r²SCAN predicts that Li3As4O12 [P-1] (remark: the magnetic order is undecided) has a max. atomic moment of 0.40 μB, a μ0M of 0.06 T and an E(lowest non-FM order) − E(FM) of 0.0 meV per magnetic atom.
r²SCAN predicts that Ag8HfNb7O24 [R3] has a mass density of 7.00 g/cm³, a formation energy ΔEcp relative to the most competing phases of 37 meV per atom, a cohesive energy of the solid of 5.65 eV per atom and a total density of states (TDOS) at EF of 0.43 per eV per atom.
G0W0 with the Bethe-Salpeter equation (from r²SCAN) gives trigonal La8 Li2 O26 Si6 [P-3] a computed optical gap E_opt from G_0W_0 plus the Bethe-Salpeter equation of 4.21 eV, a lowest direct excitonic transition energy from G₀W₀ and the Bethe–Salpeter equation of 4.26 eV and a computed binding energy of the exciton associated with the optical gap of 1.65 eV.
r²SCAN+rVV10 gives rhombohedral scandium tantalum carbide Sc3TaC3 [R3m] (remark: the magnetic order is undecided) a magnetization M of 0.06 μ_B/atom.
DD-r²SCANH with spin-orbit coupling gives tetragonal sodium copper oxide NaCuO [I4/mmm] a computed bandgap of 3.33 eV.
r²SCAN+rVV10 predicts that zinc-blende muriate of potash has a mass density of 1.47 g/cm³ and a cohesive energy of the solid of 3.23 eV per atom. In the lab, KCl (Fm-3m) shows a density of 1.99 g/cm³ (300 K) and a cohesive energy of 3.2 eV per atom.
r²SCAN predicts that orthorhombic thallium titanium oxide Tl2TiO3 (101) [Pnma] has a surface formation energy of 0.20 J/m^2.
HSE06 gives PbSbF7 [P-1] a computed direct gap Eg^dir of 5.70 eV.